Q: What does MACE-MPA-0 (machine-learned potential) give for Al3CoMn2 in P4/mmm, No. 123?
A: The shear modulus (Hill average) is 83.78 GPa, the Young's modulus (Hill average) is 209.1 GPa, the elastic constant C11 is 255.9 GPa, the elastic constant C12 is 71.77 GPa, the elastic constant C13 is 112.2 GPa and the elastic constant C33 is 158.2 GPa.